compound & symmetry & case & lab value & theory & remark & result \\
\hline
monoclinic MgGa5 & C2/m & (110)-oriented surface, thickness t = 11.0 Å & - & hybrid DFT (HSE06) & doubtful & mean density of states in a window of roughly ±0.2 eV centred on EF 0.307 states/eV per atom \\
W4Mn & I4/m & (100) surface, 3.4 Å film & - & r2SCAN+rVV10 & - & mean density of states in a window of roughly ±0.2 eV centred on EF 0.891 states/eV per atom; spin polarization around the Fermi energy -38.25 %; largest local magnetic moment (spin contribution) 3.677 μ_B \\
orthorhombic CaNi2P4 & Fddd & (100)-oriented surface, thickness t = 3.8 Å & - & r2SCAN+rVV10 & - & mean density of states in a window of roughly ±0.2 eV centred on EF 0.318 states/eV per atom \\
orthorhombic Zr4Co & Ibam & (010)-oriented surface, thickness t = 12.6 Å & - & DFT (r2SCAN) & - & mean density of states in a window of roughly ±0.2 eV centred on EF 1.111 states/eV per atom \\
monoclinic PtNiCu6 & C2/m & (010)-oriented surface, thickness t = 3.6 Å & - & DFT (r2SCAN) & doubtful & mean density of states in a window of roughly ±0.2 eV centred on EF 0.499 states/eV per atom \\
monoclinic Zr2Ti2C3 & C2/m & (010)-oriented surface, thickness t = 4.8 Å & - & DFT-PBEsol & - & mean density of states in a window of roughly ±0.2 eV centred on EF 0.644 states/eV per atom \\
tetragonal Ca2Pd2Bi & P4/mbm & (100)-oriented surface, thickness t = 7.8 Å & - & v2-sregTM & doubtful & mean density of states in a window of roughly ±0.2 eV centred on EF 0.352 states/eV per atom \\
monoclinic CeRuSn & C2/m & - & - & HSE12s & - & mean density of states in a window of roughly ±0.2 eV centred on EF 0.362 states/eV per atom \\
trigonal TaMoSi2C4 & P3m1 & (11-20)-oriented surface, thickness t = 7.8 Å & - & DFT-PBEsol & - & mean density of states in a window of roughly ±0.2 eV centred on EF 0.373 states/eV per atom \\
HfZrRuRh & F-43m & (110) surface, 6.9 Å film & - & hybrid DFT (HSE06) & doubtful & mean density of states in a window of roughly ±0.2 eV centred on EF 0.426 states/eV per atom \\
Hf4InC2As & P-6m2 & (11-20) surface, 6.7 Å film & - & DFT (LDA) & - & mean density of states in a window of roughly ±0.2 eV centred on EF 0.567 states/eV per atom \\
monoclinic Sr4Cu2Al3 & C2/m & - & - & DFT (r2SCAN) & - & mean density of states in a window of roughly ±0.2 eV centred on EF 0.620 states/eV per atom \\
YbPd2Si & - & (010) thin film, thickness of about 10 Å, with substitution of the outermost Pd by Au & - & DFT (r2SCAN) & doubtful: the average over energy may be far from the value at the Fermi level itself, and can even change the other way & mean density of states in a window of roughly ±0.2 eV centred on EF 2.314 states/eV per atom \\
SrGa5 & P6/mmm & (11-20) surface, 4.6 Å film & - & optB88-vdW & doubtful & mean density of states in a window of roughly ±0.2 eV centred on EF 0.435 states/eV per atom \\
Fe2O3 & R-3c & - & Fe2O3 (hematite, R-3c): ordered moment = 4.9 μB (for Fe, bulk) & WC & - & mean density of states in a window of roughly ±0.2 eV centred on EF 0.771 states/eV per atom; spin polarization around the Fermi energy -99.57 %; largest local magnetic moment (spin contribution) 0.886 μ_B \\
Hf2ZnN & - & (11-20) film, about 10 Å thick (on the ordered crystal's own axes), with Cd for the outermost Zn & - & DFT (r2SCAN) & - & mean density of states in a window of roughly ±0.2 eV centred on EF 0.423 states/eV per atom \\